Calculated properties

When the ordered In₀.₅Ga₀.₅As(010) surface in #26 (21.6 Å film) is calculated with r2SCAN+D3(BJ), the surface energy per unit area is 0.70 J m-2.
We ran r2SCAN on the MoSi₂O₆(001) surface in #15 (9.7 Å film) and found that its surface energy per unit area is 1.80 J m-2.